BaSr2TiO5 in Immm, at T = 300 K by r²SCAN => phonon thermal conductivity (κph) 3.4 W/(m K), phonon thermal conductivity of the isotopically pure crystal 3.4 W/(m K), κL at 100 nm grain size 2.8 W/(m K), thermal diffusivity due to phonons 1.5 mm²/s, isochoric heat capacity Cv 2.30 MJ/(m³ K), mode-heat-capacity-weighted average anharmonic linewidth as a percentage of frequency 3.7
K3SmAs2S8 in C2/c by r2SCAN+rVV10 and r2SCAN => strongest IR peak position 449 1/cm, highest infrared intensity among the vibrational modes 509 km/mol, sum of IR intensities 2815 km/mol, highest polar longitudinal optical phonon frequency 469 1/cm
Sr3P4 in Fdd2 by r2SCAN and r2SCAN+rVV10 => static εr 14.3
cesium beryllium phosphate (CsBePO4) in Pnma, holes by r2SCAN with spin–orbit coupling => maximum power factor per unit relaxation time (PF/τ) at 300 K 13 ×10¹⁰ W/(m K² s), maximum power factor per unit relaxation time (PF/τ) at 600 K 21 ×10¹⁰ W/(m K² s), maximum power factor per unit relaxation time (PF/τ) at 900 K 26 ×10¹⁰ W/(m K² s)